When a Si vacancy with added 3 H near the interface of pseudomorphic Si0.75Ge0.25 on Si(001) (3.4 Å into the Si0.75Ge0.25 from interface 1) is calculated with HISS (remark: one site in one model; shallow levels aren't counted), the preferred charge state in the p-type limit (Fermi level at the Si0.75Ge0.25 VBM) is 1 e and the q(EF = E_CBM), Si0.75Ge0.25 is -1 e.
We ran HISS on In on the Hf site (In(Hf)) in HfO2 (hafnium oxide) (Pca2_1, orthorhombic) (net spin 1 μB at charge 0 and 0 μB at charge -1) (remark: the same atoms are lower as another defect; such values missed their lab check) and found that its classical (Franck-Condon) emission energy for radiative electron capture at charge 0 is 4.42 eV and its vertical hole photoionization energy of the defect in charge state 0 is 2.54 eV.